DFT results

## LiCu in R3̄m, no. 166
PBE+D3 results
formation energy: -0.09 eV/atom

## Mg₃Zn₄S₂Se₅ in R3m, no. 160, +1.12% [11̄00]/[0001] shear strain
DFT-PBE results
hole mass (harmonic mean over directions): 0.390 m_e
energy relative to the unstrained cell: 0.175 meV/atom
shear stress: 0.211 GPa